With r2SCAN, we obtain for the Sr₂Rh₂Sb(11-1) surface in C2/c a surface energy of 0.78 J/m².

Calculations on Gd₂HgO₄ in P-3m1 with r2SCAN yield a ρ of 8.31 g/cc, a decomposition energy ΔE_d (compound minus competing phases) of -38 meV/atom and an E_coh per atom of 5.65 eV/atom.

With r2SCAN, we obtain for ZrTa₃C in Pnma an E_form of -0.11 eV/atom.

Calculations on dilute-limit Cd incorporation in ZrTiN₂ in R-3m with r2SCAN yield a solution energy of Cd on the Zr site of 1.85 eV, a heat of solution of cadmium on the zirconium sublattice at the solubility limit of 1.85 eV and a volume change per Cd atom substituting for Zr of 1.6 Å3.

With DD-r2SCANH with spin-orbit coupling, we obtain for Cd₅Se₄S in Imm2 a computed E_gap of 1.86 eV.

Calculations on CuInGeSe4 in I-4 with r2SCAN+rVV10 yield a ρ of 5.35 g/cc, a decomposition energy ΔE_d (compound minus competing phases) of -4 meV/atom and an E_coh per atom of 3.53 eV/atom.

Calculations on the (001) surface of La16RhSi11 in P-4 with r2SCAN yield a surface energy of 1.00 J/m².

Calculations on Ti₅N₄ in I4/m with r2SCAN yield a volume per atom of 10.5 Å3/atom.